When the aqueous cleavage of the Si-O bond of Si(OH)3-OB(OH)3⁻ (a cluster model of borosilicate glass) by HF with H3PO4 (associative route in 1 M pre-associated etchant with 3 extra explicit solvent waters) is calculated with PBE0-D3(BJ)/SMD//B3LYP-D4 (remark: this method missed its lab check; in ωB97M-V/SMD it lies below a neighboring minimum, so is no barrier from that side), the Gibbs energy ΔG of transition state 2 (transfer of hydrogen) relative to the infinitely separated reactants at 25 °C is 6.2 kJ/mol.
We ran ωB97M-V/SMD//B3LYP-D4 on the attack of aqueous OH⁻, accompanied by N(CH$_3$)$_4$⁺, that breaks the Ge–Ge bond of the Ge cluster model GeH(GeH$_3$)(OH)-GeH$_3$ (associative route in 1 M pre-associated etchant with 3 extra explicit solvent waters) (remark: this method missed its lab check; the vibrations don't confirm a saddle) and found that its Gibbs energy change from the separated reactants to transition state 2 (Ge–Ge bond scission) at 25 °C is 56.4 kJ/mol.
When the aqueous cleavage of the Si-Ge bond of SiH-Ge at a corner of a ten-atom cage cut from silicon and capped with H, as on a (111) face, with Si elsewhere (a cluster model of SiGe) by F⁻ (3 further explicit waters, etchant at 1 mol/L, associative path) is calculated with PBE0-D3(BJ)/SMD//B3LYP-D4 (remark: this method missed its lab check; no saddle was found, so a constrained structure stands in for it), the ΔG of TS2 vs. separated reactants (Si–Ge cleavage, 25 °C) is 92.1 kJ/mol and the G(TS3, Si-O forming) − G(separated reactants) at 25 °C is 95.2 kJ/mol.
When the aqueous cleavage of the Si-O bond of Si(OH)3-OB(OH)3⁻ (a cluster model of borosilicate glass) by water (helped by NH3) (3 further explicit waters, etchant at 1 mol/L, associative path) is calculated with LC-ωPBE-D3(BJ)/SMD//B3LYP-D4 (remark: this method missed its lab check; in ωB97M-V/SMD it lies below a neighboring minimum, so is no barrier from that side), the Gibbs energy ΔG of transition state 2 (transfer of hydrogen) relative to the infinitely separated reactants at 25 °C is 52.9 kJ/mol.
When the aqueous cleavage of the Mo-N bond of MoO2(OH)-NHMoO2OH (a cluster model of the oxidised surface of a nitride of Mo) by H3PO4 (3 further explicit waters, etchant at 1 mol/L, a path on which the metal first binds the new group) is calculated with ωB97M-V/C-PCM//B3LYP-D4 (remark: this method missed its lab check; in ωB97M-V/SMD it lies below a neighboring minimum, so is no barrier from that side; includes the metal's uptake of water; the metal may hold too few waters; forms with a further bridge, which can be much lower, were left out), the Gibbs energy ΔG of transition state 2 (transfer of hydrogen) relative to the infinitely separated reactants at 25 °C is -25.9 kJ/mol.
We ran ωB97M-V/SMD//B3LYP-D4 on the aqueous cleavage of the Ge-Si bond of Ge(SiH3)(OH)2-SiH3 (a cluster model of SiGe) by water (2 further explicit waters, in pure water, direct path with no adduct) (remark: this method missed its lab check; in ωB97M-V/SMD it lies below a neighboring minimum, so is no barrier from that side) and found that its G(TS2, 2 H transfers) − G(separated reactants) at 25 °C is 152.5 kJ/mol.
When Sn–N bond cleavage in SnF$_3$-NHSn(OH)$_3$ (a cluster model of an oxidized tin nitride surface) by HCl in aqueous solution (with 3 extra waters treated explicitly, 1 mol L⁻¹ preassembled etchant, metal first coordinates the incoming group) is calculated with ωB97M-V/SMD//B3LYP-D4 (remark: this method missed its lab check; no saddle was found, so a constrained structure stands in for it; includes the metal's uptake of water; the metal may hold too few waters; forms with a further bridge, which can be much lower, were left out), the ΔG of TS2 vs. separated reactants (Sn–N cleavage, 25 °C) is -118.2 kJ/mol.
We ran LC-ωPBE-D3(BJ)/SMD//B3LYP-D4 on the aqueous cleavage of the Ge-Ge bond of Ge(OH)-Ge at a corner of a ten-atom cage cut from germanium and capped with H, as on a (111) face (a cluster model of germanium) by HF (3 extra explicit H2O, [etchant] = 1 M, associative pathway) (remark: this method missed its lab check; no saddle was found, so a constrained structure stands in for it) and found that its Gibbs energy change from the separated reactants to transition state 2 (Ge–Ge bond scission) at 25 °C is 155.5 kJ/mol.